DFT results

A neutral Rh-on-In antisite in SrRhZnIn (R3m) (32-atom cell, from the pure elements) was studied in PBEsol, where its E_form equals 0.67 eV.